DFT results

## tetragonal Al2 Mn1 Ni1 (P4/mmm)
LDA results
remark: doubtful: it includes the strain energy of another functional's geometry
energy of formation: -0.40 eV/atom

## trigonal Be1 Mg5 S3 Se3 (P3m1)
r²SCAN results
theoretical smallest direct gap: 3.503 eV

## rhombohedral La4 Tl3 (R-3)
r²SCAN results
bulk modulus: 38 GPa

## orthorhombic Ir1 W1 (Cmmm)
LDA results
density of states within about 0.2 eV of the Fermi level: 0.733 states/eV per atom
mean Fermi velocity: 4.134 10⁵ m/s

## hexagonal Ag1 Zn1 Zr1 (P-62m)
PET-MAD-S 1.6 (machine-learned potential) results
elastic constant C44: 44.35 GPa
Poisson's ratio (Hill average): 0.360
longitudinal speed of sound in a polycrystal: 4.383 km/s
transverse speed of sound in a polycrystal: 2.050 km/s
elastic Debye temperature: 261.1 K

## Ca2PbCl6 (P-31m), P-31m order with 67% unlike pairs
rev-vdW-DF2 results
theoretical band gap: 3.94 eV

## Nb2AlC MAX phase
r2SCAN-L results
volume: 14.5 Å³/atom

## trigonal Cd1 Hf1 N2 (P3m1)
PBEsol results
hole mass (harmonic mean over directions): 0.357 m_e
shear modulus (Hill average): 63.16 GPa
Young's modulus (Hill average): 170.0 GPa
elastic constant C11: 331.9 GPa
elastic constant C12: 113.8 GPa

## La2CrCu3P4 (P-4m2)
MACE-MPA-0 (machine-learned potential) results
elastic constant C44: 50.34 GPa
Poisson's ratio (Hill average): 0.312
longitudinal speed of sound in a polycrystal: 4.443 km/s
transverse speed of sound in a polycrystal: 2.320 km/s
elastic Debye temperature: 300.1 K

## orthorhombic Cu1 Pt1 (Pmmn)
vdW-DF3-opt1 results
theoretical band gap: 0.00 eV

## orthorhombic As1 Hf2 K1 O6 (Amm2)
r2SCAN+rVV10 results
remark: doubtful
hole mass (harmonic mean over directions): 1.877 m_e

## monoclinic As2 La4 Ta1 Te1 (P2/m)
PET-MAD-S 1.6 (machine-learned potential) results
lowest optical phonon at the zone centre (negative if imaginary): -71.07 cm⁻¹

## NiPdSn2 (P21/m)
PET-OMat-S (machine-learned potential) results
shear modulus (Hill average): 26.27 GPa
Young's modulus (Hill average): 72.32 GPa
Poisson's ratio (Hill average): 0.377
longitudinal speed of sound in a polycrystal: 3.798 km/s
transverse speed of sound in a polycrystal: 1.690 km/s
elastic Debye temperature: 216.0 K

## LiCo2SbSe4 (I-42m), -1.5% biaxial strain in the (001) plane
PBEsol+DMFT results
largest lasting moment of a d shell in the paramagnet: 1.188 μB
largest instantaneous moment of a d shell: 1.756 μB
mass enhancement of the quasiparticles: 2.826

## tetragonal Ca1 Mn1 Sb2 (P4/nmm), +1.5% isotropic strain within the (001) plane
r²SCAN results
strain normal to the (001) plane: -1.062 %

## hexagonal Ag1 Sb1 Sr1 (P-6m2)
PET-MAD-S 1.6 (machine-learned potential) results
lowest optical phonon at the zone centre (negative if imaginary): 41.37 cm⁻¹

## MgCoNi2B (P4/mmm)
r²SCAN results
energy of formation: -0.15 eV/atom

## orthorhombic Nb1 P1 V2 (Cmcm)
r²SCAN results
density of states within about 0.2 eV of the Fermi level: 0.548 states/eV per atom

## trigonal Co1 Ni2 Si4 Ti2 (P-3m1)
r2SCAN+rVV10 results
theoretical band gap: 0.00 eV

## tetragonal B2 Ca1 Se4 (I4/m), using the CaB2S4 cell parameters
rVV10 results
hole mass (harmonic mean over directions): 0.635 m_e

## orthorhombic Al3 Rh5 (Cmmm), -1% isotropic strain within the (010) plane
r²SCAN results
longest distance from Rh to its first shell of neighbours: 3.155 Å
strain normal to the (010) plane: 0.846 %

## orthorhombic Bi1 La4 Mg4 O2 Sb3 (Amm2)
PBEsol results
volume: 23.1 Å³/atom

## monoclinic C4H9PO4S (Pc), [001] axis strained by +3%, remaining dimensions unchanged
r2SCAN+D3(BJ) results
theoretical band gap: 4.40 eV

## orthorhombic B4 Mn2 Ta1 (Immm)
WC results
density of states within about 0.2 eV of the Fermi level: 0.351 states/eV per atom
spin polarisation near the Fermi level: -14.21 %
largest spin moment on one atom: 1.853 μB

## tetragonal O6 Ta2 V1 (P42/mnm), +1% isotropic strain within the (100) plane
r2SCANh results
remark: not the ground state
theoretical band gap: 1.07 eV

## Be6CdHgS8 (F-43m)
HSE06 results
theoretical smallest direct gap: 3.630 eV
median energy of the optical transitions: 8.037 eV

## SnPd2Te3Se3 (P3m1)
HSE06+D3(BJ) results
remark: doubtful: it includes the strain energy of another functional's geometry
energy of formation: -0.31 eV/atom

## CuSn2Sb3 (Cm), -1% biaxial strain in the (001) plane
r²SCAN results
volume: 31.2 Å³/atom

## C4H8CuN2O4 (P21/c)
HSE06+D3 results
theoretical band gap: 3.97 eV

## monoclinic Ag1 O5 Te2 (C2/c), +0.8% isotropic strain within the (001) plane
r2SCAN+D3(BJ) results
longest distance from O to its first shell of neighbours: 2.171 Å
strain normal to the (001) plane: -0.756 %

## monoclinic Mn1 Se4 Ti2 (C2/m), parallel spins
rMS-RPBEl results
largest spin moment on one atom: 3.932 μB

## tetragonal Pt4 Se1 (P-421c)
HSEsol results
theoretical band gap: 0.00 eV